Computed values

[r2SCAN+rVV10] a-Si23.4Ba14.9O61.7 (remark: a learned potential made the glass; this method failed its lab check; its conductivities tend to be low): κAF at 600 K = 0.576 W m⁻¹ K⁻¹
[r2SCAN+rVV10] amorphous Si65N35 at 2.564 g/cm³ (remark: a learned potential made the glass; this method failed its lab check; its conductivities tend to be low): κAF at 100 K = 0.439 W m⁻¹ K⁻¹, κAF at 150 K = 0.639 W m⁻¹ K⁻¹, κAF at 200 K = 0.770 W m⁻¹ K⁻¹, κAF at 250 K = 0.855 W m⁻¹ K⁻¹, κAF at 400 K = 0.983 W m⁻¹ K⁻¹, κAF at 500 K = 1.02 W m⁻¹ K⁻¹
[r2SCAN+rVV10] a-Sn17.4Zn11.1Zr8.5O63 (remark: a learned potential made the glass; this method failed its lab check; its conductivities tend to be low): κAF at 100 K = 0.464 W m⁻¹ K⁻¹, κAF at 150 K = 0.630 W m⁻¹ K⁻¹, κAF at 200 K = 0.747 W m⁻¹ K⁻¹, κAF at 250 K = 0.828 W m⁻¹ K⁻¹, κAF at 400 K = 0.954 W m⁻¹ K⁻¹, κAF at 500 K = 0.992 W m⁻¹ K⁻¹
[r2SCAN+rVV10] amorphous Si84Al16 oxide (remark: a learned potential made the glass; this method failed its lab check; its conductivities tend to be low): κAF at 100 K = 0.458 W m⁻¹ K⁻¹, κAF at 150 K = 0.643 W m⁻¹ K⁻¹, κAF at 200 K = 0.772 W m⁻¹ K⁻¹, κAF at 250 K = 0.867 W m⁻¹ K⁻¹, κAF at 400 K = 1.04 W m⁻¹ K⁻¹, κAF at 500 K = 1.10 W m⁻¹ K⁻¹
[r2SCAN+rVV10] a-GeTeSe (atomic ratio Ge:Te:Se = 48:20:32) (remark: a learned potential made the glass; this method failed its lab check; its conductivities tend to be low): κAF at 600 K = 0.186 W m⁻¹ K⁻¹
[r2SCAN+rVV10] a-Ti14.1Al11.6Hf9.5O64.7 (remark: a learned potential made the glass; this method failed its lab check; its conductivities tend to be low): κAF at 100 K = 0.425 W m⁻¹ K⁻¹, κAF at 150 K = 0.640 W m⁻¹ K⁻¹, κAF at 200 K = 0.808 W m⁻¹ K⁻¹, κAF at 250 K = 0.933 W m⁻¹ K⁻¹, κAF at 400 K = 1.14 W m⁻¹ K⁻¹, κAF at 500 K = 1.21 W m⁻¹ K⁻¹
[r2SCAN+rVV10] amorphous Al55Hf40Sr5 oxide (remark: a learned potential made the glass; this method failed its lab check; its conductivities tend to be low): κAF at 100 K = 0.373 W m⁻¹ K⁻¹, κAF at 150 K = 0.554 W m⁻¹ K⁻¹, κAF at 200 K = 0.696 W m⁻¹ K⁻¹, κAF at 250 K = 0.805 W m⁻¹ K⁻¹, κAF at 400 K = 0.989 W m⁻¹ K⁻¹, κAF at 500 K = 1.05 W m⁻¹ K⁻¹
[r2SCAN+rVV10] a-GeSbTe (atomic ratio Ge:Sb:Te = 7:25:68) (remark: a learned potential made the glass; this method failed its lab check; its conductivities tend to be low): κAF at 600 K = 0.157 W m⁻¹ K⁻¹
[r2SCAN+rVV10] amorphous Ge15In13Se72 (remark: a learned potential made the glass; this method failed its lab check; its conductivities tend to be low): κAF at 100 K = 0.131 W m⁻¹ K⁻¹, κAF at 150 K = 0.138 W m⁻¹ K⁻¹, κAF at 200 K = 0.141 W m⁻¹ K⁻¹, κAF at 250 K = 0.143 W m⁻¹ K⁻¹, κAF at 400 K = 0.145 W m⁻¹ K⁻¹, κAF at 500 K = 0.145 W m⁻¹ K⁻¹
[r2SCAN+rVV10] a-Zn24.2Ga13Al7.6O55.2 (remark: a learned potential made the glass; this method failed its lab check; its conductivities tend to be low): κAF at 600 K = 0.856 W m⁻¹ K⁻¹
[r2SCAN+rVV10] amorphous Si32Ge13Te55 (remark: a learned potential made the glass; this method failed its lab check; its conductivities tend to be low): κAF at 600 K = 0.134 W m⁻¹ K⁻¹
[r2SCAN+rVV10] a-InGeSe (atomic ratio In:Ge:Se = 5:8:87) (remark: a learned potential made the glass; this method failed its lab check; its conductivities tend to be low): κAF at 100 K = 0.125 W m⁻¹ K⁻¹, κAF at 150 K = 0.131 W m⁻¹ K⁻¹, κAF at 200 K = 0.133 W m⁻¹ K⁻¹, κAF at 250 K = 0.134 W m⁻¹ K⁻¹, κAF at 400 K = 0.136 W m⁻¹ K⁻¹, κAF at 500 K = 0.136 W m⁻¹ K⁻¹
[r2SCAN+rVV10] a-Si14.8La8.3Nb6.5Bi4.8O65.6 (remark: a learned potential made the glass; this method failed its lab check; its conductivities tend to be low): κAF at 600 K = 0.682 W m⁻¹ K⁻¹
[r2SCAN+rVV10] a-Si21.8K11.5P5O61.8 (remark: a learned potential made the glass; this method failed its lab check; its conductivities tend to be low): κAF at 100 K = 0.340 W m⁻¹ K⁻¹, κAF at 150 K = 0.436 W m⁻¹ K⁻¹, κAF at 200 K = 0.502 W m⁻¹ K⁻¹, κAF at 250 K = 0.551 W m⁻¹ K⁻¹, κAF at 400 K = 0.641 W m⁻¹ K⁻¹, κAF at 500 K = 0.675 W m⁻¹ K⁻¹
[r2SCAN+rVV10] a-Hf31Si2.3O66.7 (remark: a learned potential made the glass; this method failed its lab check; its conductivities tend to be low): κAF at 100 K = 0.404 W m⁻¹ K⁻¹, κAF at 150 K = 0.554 W m⁻¹ K⁻¹, κAF at 200 K = 0.668 W m⁻¹ K⁻¹, κAF at 250 K = 0.752 W m⁻¹ K⁻¹, κAF at 400 K = 0.888 W m⁻¹ K⁻¹, κAF at 500 K = 0.931 W m⁻¹ K⁻¹
[r2SCAN+rVV10] a-BCN:H (60 at.% B, 17 at.% C, 15 at.% N and 8 at.% H, 2.468 g/cm3) (remark: a learned potential made the glass; this method failed its lab check; its conductivities tend to be low): κAF at 100 K = 0.461 W m⁻¹ K⁻¹, κAF at 150 K = 0.832 W m⁻¹ K⁻¹, κAF at 200 K = 1.18 W m⁻¹ K⁻¹, κAF at 250 K = 1.47 W m⁻¹ K⁻¹, κAF at 400 K = 2.05 W m⁻¹ K⁻¹, κAF at 500 K = 2.27 W m⁻¹ K⁻¹
[r2SCAN+rVV10] amorphous Hf52Zr24Ta15Al9 oxide (remark: a learned potential made the glass; this method failed its lab check; its conductivities tend to be low): κAF at 600 K = 1.02 W m⁻¹ K⁻¹
[r2SCAN+rVV10] amorphous C54H37Si9 at 2.378 g/cm³ (remark: a learned potential made the glass; the glass is under strong stress; this method failed its lab check; its conductivities tend to be low): κAF at 600 K = 1.49 W m⁻¹ K⁻¹
[r2SCAN+rVV10] a-GeSeS (atomic ratio Ge:Se:S = 27:50:23) (remark: a learned potential made the glass; this method failed its lab check; its conductivities tend to be low): κAF at 100 K = 0.125 W m⁻¹ K⁻¹, κAF at 150 K = 0.134 W m⁻¹ K⁻¹, κAF at 200 K = 0.138 W m⁻¹ K⁻¹, κAF at 250 K = 0.141 W m⁻¹ K⁻¹, κAF at 400 K = 0.144 W m⁻¹ K⁻¹, κAF at 500 K = 0.144 W m⁻¹ K⁻¹
[r2SCAN+rVV10] a-Hf16.9Y11.6Si6.7O64.7 (remark: a learned potential made the glass; this method failed its lab check; its conductivities tend to be low): κAF at 100 K = 0.397 W m⁻¹ K⁻¹, κAF at 150 K = 0.538 W m⁻¹ K⁻¹, κAF at 200 K = 0.640 W m⁻¹ K⁻¹, κAF at 250 K = 0.711 W m⁻¹ K⁻¹, κAF at 400 K = 0.825 W m⁻¹ K⁻¹, κAF at 500 K = 0.861 W m⁻¹ K⁻¹
[r2SCAN+rVV10] a-SiNO (atomic ratio Si:N:O = 68:24:8, 2.502 g/cm3) (remark: a learned potential made the glass; this method failed its lab check; its conductivities tend to be low): κAF at 600 K = 0.899 W m⁻¹ K⁻¹
[r2SCAN+rVV10] a-SiC:H (21 at.% Si, 51 at.% C and 28 at.% H, 2.037 g/cm3) (remark: a learned potential made the glass; the alloy has partly unmixed; this method failed its lab check; its conductivities tend to be low): κAF at 600 K = 0.911 W m⁻¹ K⁻¹
[r2SCAN+rVV10] a-Si23B12.4O64.6 (remark: a learned potential made the glass; this method failed its lab check; its conductivities tend to be low): κAF at 600 K = 1.00 W m⁻¹ K⁻¹
[r2SCAN+rVV10] amorphous Ge17Se74Te9 (remark: a learned potential made the glass; this method failed its lab check; its conductivities tend to be low): κAF at 100 K = 0.118 W m⁻¹ K⁻¹, κAF at 150 K = 0.124 W m⁻¹ K⁻¹, κAF at 200 K = 0.126 W m⁻¹ K⁻¹, κAF at 250 K = 0.128 W m⁻¹ K⁻¹, κAF at 400 K = 0.129 W m⁻¹ K⁻¹, κAF at 500 K = 0.129 W m⁻¹ K⁻¹